A S–vacancy defect pair (S_O–V_O) in monoclinic hafnium(IV) oxide (P2_1/c) (charge +2, on the O site with 3 Hf at 2.04 to 2.14 Å, atom: Hf with 5 O at 2.02 to 2.17 Å and 1 S at 2.43 Å, 2.3 Å from the defect) was studied in PBEsol ΔSCF on r2SCAN geometries (remark: such values missed their lab check, which had only other elements; the frozen core may make Hf's shifts 10 to 20% too large), where its binding-energy shift of the Hf 4f photoemission peak from its position in the defect-free material equals 0.38 eV.